DFT-PBE predicts that a (001)-oriented surface of rock-salt InN (Fm-3m) (7.0 Å film) (remark: doubtful) has a density of electronic states g(E) within roughly 0.2 eV on either side of the Fermi level of 0.111 states/eV per atom.

DFT-PBEsol predicts that the neutral point defect I_Nb (6-fold site) in C2 I1 Nb3 (P-3m1) (24-atom cell) has an average nearest-neighbor outward relaxation at the defect site of 0.004 Å and a largest atomic shift in the host crystal of 0.090 Å.

PET-OMat-S (machine-learned potential) predicts that the point defect S_Ge (next to 3 Ge and 1 Si) in ordered Si0.5Ge0.5 (P21/m) (under +2% of biaxial strain in the (001) plane ({110} on the underlying cubic axes), 1 in 16) has an energy of substitution of 1.0 eV.

rSCAN predicts that a neutral Pb vacancy (site 2 of 2) in Pb4SnTe5 (C2/m) (30-atom cell, from the pure elements) (remark: doubtful: it includes the strain energy of another functional's geometry) has an E_form of 1.2 eV.

DFT-r2SCAN predicts that the point defect Sn_Fe in Bi2 Fe1 O6 Sc1 (R3) (1 in 4) (remark: not the ground state; doubtful: it includes the strain energy of another functional's geometry) has an energy of substitution of 0.1 eV.

rSCAN gives a neutral B interstitial in LaB6 (Pm-3m) (28-atom cell, B-rich) (remark: doubtful: it includes the strain energy of another functional's geometry) an E_form of 4.3 eV.

DFT-r2SCAN gives the (100) surface of Sc2S2Se (I-4m2) (5.7 Å film) a surface energy γ of 0.6 J m⁻².

DFT (LDA) predicts that the neutral point defect V_Te in Hf2 S5 Te1 Zr1 (P3m1) (36-atom cell) has a density of electronic states g(E) within roughly 0.4 eV on either side of the Fermi level of 0.259 states/eV per atom.

DFT-PBEsol predicts that ordered Zr0.2Ti0.8N (Immm) has a density of electronic states g(E) within roughly 0.2 eV on either side of the Fermi level of 0.410 states/eV per atom.

DFT-PBE gives a (11-20)-oriented surface of Al1 O3 Sc1 (R3c) (5.1 Å film) an ionisation energy of 6.4 eV.

DFT-PBE predicts that a neutral Co vacancy in Cd3CoS4 (Amm2) (32-atom cell) has an average nearest-neighbor outward relaxation at the defect site of 0.252 Å and a largest atomic shift in the host crystal of 0.524 Å.

DFT-PBE predicts that a (11-20)-oriented surface of C2 Si1 Ti1 (R3m) (9.5 Å film) has an ionisation energy of 4.2 eV.

HSE06@PBE predicts that a (101)-oriented surface of Ga1 Te2 Tl1 (I4/mcm) (10.5 Å film) has a calculated electronic band gap of 0.9 eV. In experiments on bulk Ga1 Te2 Tl1 (I4/mcm), the band gap is 1.2 eV (indirect).

DFT-PBE gives the neutral point defect P_Ga in Al1 Ga1 In2 P4 (R3m) (32-atom cell) an average nearest-neighbor outward relaxation at the defect site of -0.022 Å and a largest atomic shift in the host crystal of 0.167 Å.

MACE-MPA-0+D3(BJ) (machine-learned potential) predicts that a (001)-oriented surface of Na2 S1 (Pnma) (12.5 Å film) has a surface energy γ of 0.7 J m⁻².

DFT-PBEsol predicts that a (110) film of HfNiSi (about 10 Å thick (on the ordered crystal's own axes), with Pd for the outermost Hf) has an E_vac − EF of 4.7 eV.

DFT-PBE predicts that C1 Ge2 Si8 Sn1 (Cm) has an average distance d_avg from Ge to the 4 nearest atoms of 2.437 Å and an average distance d_avg from C to the 4 nearest atoms of 2.117 Å.

DFT-r2SCAN predicts that the point defect Ga_Ge (site 1 of 2) in Ge2 N4 Sn1 (P21/m) (1 in 12) has a net μ_spin per cell of 0.998 μ_B and a largest single-site spin moment (m_max) of 0.232 μ_B.

DFT-PBE gives the (10-11) surface of hcp Cd (P63/mmc) (9.5 Å film) (remark: doubtful: the cells may differ in a second way, such as a distortion that only some of them made, so their differences needn't come from the stated change) a distance between the top and bottom atomic planes of the slab of 8.357 Å.

SCAN gives a (100)-oriented surface of ordered GaP0.5As0.5 (C2/m) (13.1 Å film) an E_vac − E_CBM of 4.4 eV.

PBE0@PBE gives ordered AlP0.2As0.8 (Imm2) a calculated electronic band gap of 2.7 eV.

DFT-PBE gives Ca4 Sb2 Se1 (P-6m2) (remark: doubtful: it includes the strain energy of another functional's geometry) a ΔHf of -1.2 eV atom⁻¹.

DFT-r2SCAN predicts that As1 In3 Sb2 (Imm2) has an a-axis length of 4.535 Å, a cell parameter along the b axis of 13.60 Å, a length of lattice vector c of 6.399 Å, a theoretical density of 5.577 g/cm^3, a mean nearest-neighbour distance of 2.715 Å and a shortest interatomic distance of 2.652 Å.

DFT-PBEsol gives C1 Ga2 O1 (R3m) a c33 of 238.2 GPa and a c44 of 60.82 GPa.